## diamond cubic Si (space group Fd-3m), interstitial Hf, charge +2, spin 1, about C3v symmetry, nucleus: Si with 4 Si at 2.33 to 2.44 Å and 1 Hf at 2.56 Å, 2.56 Å from the atom with the most spin
PBEsol on HSE06 geometries results
remark: the ground state is unsure
Voronoi atomic spin population ρ: 0.066 electrons